Simulation summary

With r²SCAN+rVV10, we obtain for HfCl4 adsorbed on a full inhibitor layer of butylsilane (bound by SiH3(nBu) → SiC4H11* + ½ H2; 4.7 per nm²), less one molecule per cell, on bare W(110) (1.48 nm² cell) (remark: the reference layer relaxed to a lower form) a nearest-neighbour distance from the molecule's Hf to inhibitor H of 2.85 Å, a height of the precursor Hf atom above the topmost heavy atom of the undisturbed layer of -0.6 Å and a Bader net charge of the adsorbate of -0.02 e.
Calculations on tetrakis(dimethylamido)hafnium adsorbed on a full inhibitor layer of butyltrihydroxysilane (bound by Si(nBu)(OH)3 + OH* → SiC4H11O3* + H2O; 4.2 per nm²) on amorphous HfO2 with 6.7 OH per nm² (1.19 nm² cell) with r²SCAN+rVV10 (remark: one patch of a glass that a learned potential made; the reference layer relaxed to a lower form) yield a nearest-neighbour distance from the molecule's Hf to inhibitor H of 3.25 Å, a height of the precursor Hf atom above the topmost heavy atom of the undisturbed layer of 2.0 Å and a Bader net charge of the adsorbate of 0.03 e.